{"compound": "ferroelectric lithium metatantalate", "method": "DFT (r2SCAN)", "remark": "signs depend on the cell's orientation", "piezoelectric strain coefficient d15 [pC/N]": 29.1, "piezoelectric strain coefficient d22 [pC/N]": 10.0, "piezoelectric strain coefficient d31 [pC/N]": -1.9, "piezoelectric strain coefficient d33 [pC/N]": 7.0, "measured": "piezoelectric coefficient d15 26 pC/N (corundum, single crystal, 298 K), piezoelectric coefficient d31 -3 pC/N (trigonal (3m), single crystal), piezoelectric coefficient d33 8 pC/N (298 K)"}
{"compound": "GdY7O12", "space_group": "I212121", "method": "r2SCAN and HSE06", "low-frequency dielectric constant": 13}